Simulation summary

DFT (PBEsol) predicts that a neutral Li interstitial (Li_i) in Sn12GeSiO16 (P3m1, #156) (30-atom supercell, referenced to the pure elements) has a formation energy of -0.81 eV.
r2SCAN meta-GGA gives a neutral Ge-on-S antisite (next to 1 Cr, 1 Cu and 2 Ge) in CuCrGeS4 (C2/m) (28-atom cell, from the pure elements) a formation energy of 2.72 eV.
r2SCAN meta-GGA gives Ta substituting for Nb (site 1 of 2) in HfNb3C4 (Cmmm) (1 in 12) a unit-cell edge length a of 6.394 angstrom, a b of 9.030 angstrom, a lattice constant c of 3.191 angstrom, an avg. dopant–NN distance (6 neighbors) of 2.225 angstrom and a relative change in volume per atom of -0.072 %.
r2SCAN meta-GGA gives a neutral Ge-on-vanadium antisite (Ge_V) (site 1 of 5) in RuV12Ge3 (Pmmm, #47) (32 atoms per supercell) a near-Fermi-level density of states (DOS, window half-width ≈ 0.4 eV) of 0.871 states/eV per atom.
r2SCAN meta-GGA gives a (11-20)-oriented surface of AlSrSiH (P3m1, #156) (12.6-Å-thick slab) a γ_surf of 1.00 J m⁻².
HSEsol predicts that InZnRhZr (F-43m, #216) has a near-Fermi-level density of states (DOS, window half-width ≈ 0.4 eV) of 0.328 states/eV per atom.
HSE06 hybrid DFT gives Se replacing S (Se_S) (site 1 of 2) in Zn7S2Te5 (R3m, #160) (doped with 25% selenium) a calculated largest E_g near the Fermi energy of 1.281 eV and a calculated energy gap between occupied and unoccupied states of 1.281 eV.
N12 predicts that Re replacing Lu (Re_Lu) in M-type TaLuO4 (C2/c, #15) (doped with 25% rhenium) has a net spin magnetisation per cell of 2 μ_B and a largest local spin magnetic moment μ_spin of 1.528 μ_B.